An In atom (with a share of the trapped electrons; neighbours O at 2.15, 2.17, 2.19 and 2.33 Å; nearest metal In at 2.78 Å; 1.99 Å from the defect) at an O vacancy holding one H (charge -1; as H on metal; the missing O was bonded to 2 In and 1 Zn; nearest metals In at 1.4 Å, In at 2.0 Å, Zn at 3.1 Å, Zn at 3.2 Å and In at 3.7 Å) in amorphous In-Zn oxide (In:Zn = 2:1) was studied in HSE06 on r2SCAN geometries (remark: such values missed their lab check, which had only other elements; a learned potential made the glass; metals trap two of the electrons, and in HSE06 such forms are almost never as stable as charge +1; includes a lasting rearrangement of the glass), where its QCC C_Q for In-115 equals -324 MHz and its asymmetry η$_Q$ of the quadrupole coupling tensor equals 0.48. Within HSE06 on r2SCAN geometries, an In atom (bonded to 6 O; 2.81 Å from the defect) at interstitial H (charge +1; as a hydroxyl; nearest metals In at 2.4 Å, In at 2.6 Å, Zn at 2.8 Å, In at 2.8 Å and In at 2.8 Å) in amorphous ternary oxide containing indium and zinc in a mole ratio of 5 to 1 (remark: such values missed their lab check, which had only other elements; a learned potential made the glass) is found to have a QCC C_Q for In-115 of 174 MHz. An In atom (bonded to 5 O; to 6 O without the defect; 2.99 Å from the defect) at interstitial H (charge -1; as H on metal; nearest metals Ga at 1.6 Å, In at 2.5 Å, In at 2.8 Å, In at 3.0 Å and Ga at 3.2 Å) in amorphous In-Ga oxide (In:Ga = 2:1) was studied in r2SCAN (remark: such values missed their lab check, which had only other elements; a learned potential made the glass; usually not the lowest form at this charge), where its QCC C_Q for In-115 equals 212 MHz and its asymmetry η$_Q$ of the quadrupole coupling tensor equals 0.11. Within LAK on r2SCAN geometries, an In atom (bonded to 6 O at 2.05 to 2.36 Å) in a-In–Ga–Zn–O with cation ratio In:Ga:Zn = 2:3:1 (quenched sample no. 7, free of defects) (remark: such values missed their lab check, which had only other elements; a learned potential made the glass) is found to have a QCC C_Q for In-115 of 279 MHz.